Simulation summary

Q: What does LDA give for In4SnTe4 (space group Pa-3, cubic)?
A: The C44 is 16.35 GPa and the Poisson's ratio (Voigt–Reuss–Hill average) is 0.399.

Q: What does rev-vdW-DF2 give for RbInBiH (space group P3m1) (on the lattice of CsInBiH)?
A: The C44 is 9.07 GPa, the Poisson's ratio (Voigt–Reuss–Hill average) is 0.227, the longitudinal wave velocity of the polycrystalline aggregate is 2.306 km s⁻¹, the transverse sound velocity vt of the polycrystalline aggregate is 1.370 km s⁻¹ and the elastic Debye temperature θD is 140.6 K.

Task: estimate the SevenNet-l3i5 (machine-learned potential) result for Mo2IrO6 (space group P-3m1, trigonal) (remark: not the ground state; doubtful: it relaxed to a cell whose proportions differ from the given one's by over 8%).
Answer: C44 95.49 GPa, Poisson's ratio (Voigt–Reuss–Hill average) 0.391, longitudinal wave velocity of the polycrystalline aggregate 6.874 km s⁻¹, transverse sound velocity vt of the polycrystalline aggregate 2.906 km s⁻¹ and elastic Debye temperature θD 443.9 K

Task: estimate the PET-OMat-S (machine-learned potential) result for LuZrN2 (space group P4/mmm).
Answer: C44 139.9 GPa, Poisson's ratio (Voigt–Reuss–Hill average) 0.209, longitudinal wave velocity of the polycrystalline aggregate 6.489 km s⁻¹, transverse sound velocity vt of the polycrystalline aggregate 3.937 km s⁻¹ and elastic Debye temperature θD 556.0 K

Task: estimate the MACE-MPA-0 (machine-learned potential) result for BaHfN2O8 (space group P-3, trigonal).
Answer: C44 29.13 GPa, Poisson's ratio (Voigt–Reuss–Hill average) 0.222, longitudinal wave velocity of the polycrystalline aggregate 4.441 km s⁻¹, transverse sound velocity vt of the polycrystalline aggregate 2.655 km s⁻¹ and elastic Debye temperature θD 372.6 K

Task: estimate the EAM (force field) result for FeCo5Pd (space group R3m, rhombohedral).
Answer: C44 50.47 GPa, Poisson's ratio (Voigt–Reuss–Hill average) 0.353, longitudinal wave velocity of the polycrystalline aggregate 5.129 km s⁻¹, transverse sound velocity vt of the polycrystalline aggregate 2.442 km s⁻¹ and elastic Debye temperature θD 358.7 K

Q: What does PBEsol give for Ga2AlAs2Sb (space group P3m1, trigonal)?
A: The C44 is 28.31 GPa, the Poisson's ratio (Voigt–Reuss–Hill average) is 0.262, the Vickers hardness (empirical model) is 5.289 GPa, the longitudinal wave velocity of the polycrystalline aggregate is 4.709 km s⁻¹, the transverse sound velocity vt of the polycrystalline aggregate is 2.675 km s⁻¹ and the elastic Debye temperature θD is 303.8 K.

Task: estimate the SevenNet-0 (machine-learned potential) result for Ni2PdIn4 (space group R-3m).
Answer: C44 32.53 GPa, Poisson's ratio (Voigt–Reuss–Hill average) 0.386, longitudinal wave velocity of the polycrystalline aggregate 3.845 km s⁻¹, transverse sound velocity vt of the polycrystalline aggregate 1.655 km s⁻¹ and elastic Debye temperature θD 206.9 K

Task: estimate the MACE-MPA-0 (machine-learned potential) result for Ba3CaRu2S9 (space group P-3m1).
Answer: C44 16.38 GPa, Poisson's ratio (Voigt–Reuss–Hill average) 0.392, longitudinal wave velocity of the polycrystalline aggregate 4.318 km s⁻¹, transverse sound velocity vt of the polycrystalline aggregate 1.822 km s⁻¹ and elastic Debye temperature θD 211.6 K

Task: estimate the MACE-MPA-0 (machine-learned potential) result for TaNbCo3Al3 (space group P4mm, tetragonal).
Answer: C44 93.40 GPa, Poisson's ratio (Voigt–Reuss–Hill average) 0.319, longitudinal wave velocity of the polycrystalline aggregate 5.751 km s⁻¹, transverse sound velocity vt of the polycrystalline aggregate 2.968 km s⁻¹ and elastic Debye temperature θD 411.1 K

Q: What does MACE-MPA-0 (machine-learned potential) give for Cu6NbVTe8 (space group P-4m2, tetragonal)?
A: The C44 is 21.24 GPa, the Poisson's ratio (Voigt–Reuss–Hill average) is 0.213, the longitudinal wave velocity of the polycrystalline aggregate is 3.076 km s⁻¹, the transverse sound velocity vt of the polycrystalline aggregate is 1.857 km s⁻¹ and the elastic Debye temperature θD is 203.6 K.

Task: estimate the PET-OMat-S (machine-learned potential) result for Ba2FeIr4Ge3 (space group P-4m2, tetragonal).
Answer: C44 53.27 GPa, Poisson's ratio (Voigt–Reuss–Hill average) 0.318, longitudinal wave velocity of the polycrystalline aggregate 3.841 km s⁻¹, transverse sound velocity vt of the polycrystalline aggregate 1.984 km s⁻¹ and elastic Debye temperature θD 243.3 K

Task: estimate the MACE-MPA-0 (machine-learned potential) result for CdIn2GeAs4 (space group I-42m, tetragonal).
Answer: C44 28.92 GPa, Poisson's ratio (Voigt–Reuss–Hill average) 0.329, longitudinal wave velocity of the polycrystalline aggregate 3.871 km s⁻¹, transverse sound velocity vt of the polycrystalline aggregate 1.954 km s⁻¹ and elastic Debye temperature θD 214.5 K

Task: estimate the r2SCAN result for L21 MgNi2Sb.
Answer: C44 75.77 GPa, Poisson's ratio (Voigt–Reuss–Hill average) 0.337, longitudinal wave velocity of the polycrystalline aggregate 5.000 km s⁻¹, transverse sound velocity vt of the polycrystalline aggregate 2.477 km s⁻¹ and elastic Debye temperature θD 341.4 K

Task: estimate the PET-OMat-S (machine-learned potential) result for CaPd2SiP (space group I4mm).
Answer: C44 45.87 GPa, Poisson's ratio (Voigt–Reuss–Hill average) 0.337, longitudinal wave velocity of the polycrystalline aggregate 5.157 km s⁻¹, transverse sound velocity vt of the polycrystalline aggregate 2.560 km s⁻¹ and elastic Debye temperature θD 330.8 K

Q: What does PET-MAD-S 1.6 (machine-learned potential) give for Mo6SnGa (space group P4/mmm, tetragonal)?
A: The C44 is 82.54 GPa, the Poisson's ratio (Voigt–Reuss–Hill average) is 0.362, the longitudinal wave velocity of the polycrystalline aggregate is 5.288 km s⁻¹, the transverse sound velocity vt of the polycrystalline aggregate is 2.461 km s⁻¹ and the elastic Debye temperature θD is 327.8 K.

Q: What does MACE-MPA-0 (machine-learned potential) give for ScNbCoZn (space group P4mm, tetragonal)?
A: The C44 is 40.02 GPa, the Poisson's ratio (Voigt–Reuss–Hill average) is 0.378, the longitudinal wave velocity of the polycrystalline aggregate is 4.848 km s⁻¹, the transverse sound velocity vt of the polycrystalline aggregate is 2.147 km s⁻¹ and the elastic Debye temperature θD is 286.7 K.

Q: What does MACE-MPA-0 (machine-learned potential) give for Hf5Ru4Co (space group P4/mmm, tetragonal)?
A: The C44 is 67.19 GPa, the Poisson's ratio (Voigt–Reuss–Hill average) is 0.311, the longitudinal wave velocity of the polycrystalline aggregate is 4.622 km s⁻¹, the transverse sound velocity vt of the polycrystalline aggregate is 2.422 km s⁻¹ and the elastic Debye temperature θD is 315.2 K.

Task: estimate the SevenNet-l3i5 (machine-learned potential) result for ordered NaHgGe0.5Sn0.5 (space group P-6m2, hexagonal) (remark: doubtful: it relaxed to a cell whose proportions differ from the given one's by over 8%).
Answer: C44 8.52 GPa, Poisson's ratio (Voigt–Reuss–Hill average) 0.381, longitudinal wave velocity of the polycrystalline aggregate 2.501 km s⁻¹, transverse sound velocity vt of the polycrystalline aggregate 1.096 km s⁻¹ and elastic Debye temperature θD 127.2 K

Q: What does CHGNet 0.3.0 (machine-learned potential) give for LaNi2TaO6 (space group R3, rhombohedral)?
A: The C44 is 39.45 GPa, the Poisson's ratio (Voigt–Reuss–Hill average) is 0.346, the longitudinal wave velocity of the polycrystalline aggregate is 4.894 km s⁻¹, the transverse sound velocity vt of the polycrystalline aggregate is 2.372 km s⁻¹ and the elastic Debye temperature θD is 345.6 K.

Q: What does EAM (force field) give for Co5Pt2PdNi2 (space group P4/mmm, tetragonal)?
A: The C44 is 99.40 GPa, the Poisson's ratio (Voigt–Reuss–Hill average) is 0.355, the longitudinal wave velocity of the polycrystalline aggregate is 4.673 km s⁻¹, the transverse sound velocity vt of the polycrystalline aggregate is 2.216 km s⁻¹ and the elastic Debye temperature θD is 322.6 K.

Q: What does rigid-ion Morse (force field) give for Zn2NiO3 (space group P-3m1)?
A: The C44 is 110.6 GPa, the Poisson's ratio (Voigt–Reuss–Hill average) is 0.251, the longitudinal wave velocity of the polycrystalline aggregate is 6.905 km s⁻¹, the transverse sound velocity vt of the polycrystalline aggregate is 3.982 km s⁻¹ and the elastic Debye temperature θD is 630.5 K.

Task: estimate the PET-OMat-S (machine-learned potential) result for PdCu2Zn2 (space group R-3m, rhombohedral).
Answer: C44 32.05 GPa, Poisson's ratio (Voigt–Reuss–Hill average) 0.385, longitudinal wave velocity of the polycrystalline aggregate 4.296 km s⁻¹, transverse sound velocity vt of the polycrystalline aggregate 1.857 km s⁻¹ and elastic Debye temperature θD 262.7 K

Q: What does PET-MAD-S 1.6 (machine-learned potential) give for LiLuH4 (space group I4_1/a, tetragonal)?
A: The C44 is 34.21 GPa, the Poisson's ratio (Voigt–Reuss–Hill average) is 0.314, the longitudinal wave velocity of the polycrystalline aggregate is 4.038 km s⁻¹, the transverse sound velocity vt of the polycrystalline aggregate is 2.102 km s⁻¹ and the elastic Debye temperature θD is 325.7 K.